## Sn2K2S5 (C2/c, no. 15)
r2SCAN+D4 results
heat of formation: -0.92 eV/atom

## Ga2SrS4 (Fddd, no. 70)
BEEF-vdW results
calculated direct band gap: 2.93 eV